Q: What does DD-RSH-CAM give for the C interstitial in rhombohedral Bi2Se3 (remark: a charge may not be stable; a lower state may be missing; spin-orbit coupling matters here, and is left out; this method missed its lab check)?
A: The transition level above valence band (0/-2) is 0.64 eV and the transition level below conduction band (0/-2) is 0.10 eV.

Q: What does HSE06 give for Ni on the Ge site in rutile GeO2 (P42/mnm) (M_tot = 1 μ_B at q = -1, M_tot = 2 μ_B at q = -2)?
A: The transition level above valence band (-1/-2) is 2.20 eV and the transition level below conduction band (-1/-2) is 1.57 eV.

Q: What does HSE06 give for Os on the Al site in sapphire (Al2O3) (global-minimum configuration found for each charge state) (remark: not checked against measurements)?
A: The transition level above valence band (+1/0) is 3.51 eV, the pressure coefficient of the transition level's height above the valence band (+1/0) is 2 meV/GPa and the pressure coefficient of the transition level's depth below the conduction band (+1/0) is 50 meV/GPa.

Task: estimate the r2SCAN with HSE06 band edges result for interstitial Ar in ScAl7N8 (Cm) (an ordered alloy) (remark: the carriers may be the host's own; a lower state may be missing; the guest may have taken a host atom's site; an unsure finite-size correction; the host's gap may be too narrow; not converged with the cell's size).
Answer: transition level above valence band (+3/+2) 1.27 eV and transition level below conduction band (+3/+2) 4.07 eV

Task: estimate the r2SCAN with HSE06 band edges + a hydrogenic model with r2SCAN's band mass result for Te on As's site in InAl3As4 (P-43m) (an ordered alloy) (remark: this method missed its lab check).
Answer: transition level above valence band (+1/0) 2.10 eV and transition level below conduction band (+1/0) 0.05 eV

Task: estimate the r2SCAN result for the Be–Al complex (Be(Si)–Al(Si)) in 4H-SiC (global-minimum configuration found for each charge state) (remark: the spin is unsure; the pair may not be bound; its two charges lie on unlike sites or axes; not checked against measurements).
Answer: transition level above valence band (-1/-2) 0.72 eV, pressure coefficient of the transition level's height above the valence band (-1/-2) 4 meV/GPa and pressure coefficient of the transition level's depth below the conduction band (-1/-2) -2 meV/GPa

Task: estimate the r2SCAN result for the H–Cl complex (H(i)–Cl(Te)) in sphalerite ZnTe (global-minimum configuration found for each charge state) (remark: the pair may not be bound; not checked against measurements).
Answer: transition level above valence band (+2/0) 0.09 eV, pressure coefficient of the transition level's height above the valence band (+2/0) -93 meV/GPa and pressure coefficient of the transition level's depth below the conduction band (+2/0) 194 meV/GPa

Task: estimate the HSE06 result for Si_Ge in free-standing puckered monolayer GeSe (remark: such values missed their lab check).
Answer: transition level above valence band (+1/0) -0.06 eV, transition level below conduction band (+1/0) 1.96 eV and transition level relative to the vacuum level (+1/0) -5.17 eV

Q: What does HISS give for Os on Mg's site in MgO (Fm-3m) (net spin 1 μB at charge +1 and 0 μB at charge 0) (remark: this method missed its lab check)?
A: The transition level above valence band (+1/0) is 4.21 eV and the transition level below conduction band (+1/0) is 3.60 eV.

Q: What does HSE06 give for Be on Al's site next to a vacancy of As in zinc-blende AlAs (F-43m) (in its lowest form at each charge) (remark: not checked against measurements)?
A: The transition level above valence band (0/-1) is 1.73 eV, the pressure coefficient of the transition level's height above the valence band (0/-1) is -22 meV/GPa and the pressure coefficient of the transition level's depth below the conduction band (0/-1) is 1 meV/GPa.

Q: What does DD-RSH-CAM give for Ru on the Al site in tetragonal ordered In0.5Al0.5P (P-4m2) (remark: less sure for a partly filled d or f shell; a charge may not be stable)?
A: The transition level above valence band (-1/-2) is 2.11 eV and the transition level below conduction band (-1/-2) is 0.27 eV.

Q: What does HSE06 give for the Bi–Au complex (Bi(Si)–Au(Si)) in diamond cubic Si (Fd-3m) (global-minimum configuration found for each charge state) (remark: the spin is unsure)?
A: The transition level above valence band (+1/0) is 0.25 eV, the pressure coefficient of the transition level's height above the valence band (+1/0) is -3 meV/GPa and the pressure coefficient of the transition level's depth below the conduction band (+1/0) is -14 meV/GPa.

Task: estimate the r2SCAN with HSE06 band edges result for Co on Hf's site in HfZrO4 (P-1) (an ordered alloy) (remark: less sure for a partly filled d or f shell; a lower state may be missing; the host's gap may be too narrow; this method missed its lab check).
Answer: transition level above valence band (+2/+1) 0.54 eV and transition level below conduction band (+2/+1) 4.84 eV

Q: What does dielectric-dependent range-separated hybrid r2SCAN give for Lu on W's site in free-standing monolayer 2H-WS2 (remark: such values missed their lab check)?
A: The transition level above valence band (+1/0) is 0.27 eV, the transition level below conduction band (+1/0) is 2.66 eV, the transition level relative to the vacuum level (+1/0) is -6.16 eV, the transition level above valence band (0/-1) is 1.28 eV, the transition level below conduction band (0/-1) is 1.65 eV and the transition level relative to the vacuum level (0/-1) is -5.15 eV.

Task: estimate the r2SCAN result for Ni_i in amorphous Al3O3N (averaged over the lowest-energy site in each cell) (remark: not checked against measurements; a learned potential made the glass).
Answer: transition level above valence band (+3/+2) 0.07 eV, transition level above valence band (+2/+1) 1.40 eV, transition level above valence band (+1/0) 2.16 eV and transition level above valence band (0/-1) 3.60 eV

Q: What does G0W0 from r2SCAN + r2SCAN relaxation energies give for Ru on Zn's site in wurtzite ZnO (P63mc) (remark: less sure for a partly filled d or f shell; an unsure finite-size correction; the host's gap may be too narrow; not converged with the cell's size; not checked against measurements)?
A: The transition level above valence band (+3/+2) is 0.53 eV.

Task: estimate the DD-RSH-CAM result for Pb on the Zn site in orthorhombic ordered Mg0.5Zn0.5O (Pmc21) (atomically ordered alloy) (remark: spin-orbit coupling matters here, and is left out; the host's gap may be too wide).
Answer: transition level above valence band (+2/+1) 2.83 eV, transition level below conduction band (+2/+1) 2.91 eV, transition level above valence band (+1/0) 3.46 eV and transition level below conduction band (+1/0) 2.27 eV

Task: estimate the HISS result for P on the O site in beta-Ga2O3 (C2/m) (O site, CN = 3 (Ga), d_avg = 1.91 Å, M = 1 μB (q = 0), 0 μB (q = -1)) (remark: one charge is never the lowest (negative U); this method missed its lab check).
Answer: transition level above valence band (0/-1) 3.51 eV and transition level below conduction band (0/-1) 1.88 eV

Task: estimate the DD-RSH-CAM result for Zn on the Al site in MgAl2O4 spinel (remark: a lower state may be missing; the host's gap may be too wide; this method missed its lab check).
Answer: transition level above valence band (+1/-1) 2.31 eV and transition level below conduction band (+1/-1) 6.92 eV

Task: estimate the HISS result for a Zr self-interstitial in baddeleyite (ZrO2) (M_tot = 0 μ_B at q = +4, M_tot = 1 μ_B at q = +3) (remark: an unsure charge correction; this method missed its lab check).
Answer: transition level above valence band (+4/+3) 3.51 eV and transition level below conduction band (+4/+3) 2.62 eV

Task: estimate the rev-vdW-DF2 result for Al_Sn in free-standing puckered monolayer SnS (remark: such values missed their lab check).
Answer: transition level above valence band (+1/0) 1.16 eV, transition level below conduction band (+1/0) 0.34 eV, transition level relative to the vacuum level (+1/0) -3.63 eV, transition level above valence band (0/-1) 1.25 eV, transition level below conduction band (0/-1) 0.25 eV and transition level relative to the vacuum level (0/-1) -3.54 eV

Q: What does HSE06 give for interstitial H in zinc-blende ZnS (F-43m) (net spin 1 μB at charge 0 and 0 μB at charge -1) (remark: one charge is never the lowest (negative U))?
A: The transition level above valence band (0/-1) is 1.68 eV and the transition level below conduction band (0/-1) is 1.70 eV.

Q: What does HSE06 give for Fe on Ga's site next to O on N's site in wurtzite GaN (P63mc) (in its lowest form at each charge) (remark: not checked against measurements)?
A: The transition level above valence band (+1/0) is 1.92 eV, the pressure coefficient of the transition level's height above the valence band (+1/0) is 7 meV/GPa and the pressure coefficient of the transition level's depth below the conduction band (+1/0) is 31 meV/GPa.

Q: What does r2SCAN+rVV10 with HSE06 band edges + a polaron self-interaction correction give for Na on the Zn site in tetragonal ordered Mg0.5Zn0.5Se (P-4m2) (atomically ordered alloy) (remark: the host's gap may be too narrow; this method missed its lab check)?
A: The transition level above valence band (0/-1) is 0.67 eV and the transition level below conduction band (0/-1) is 2.27 eV.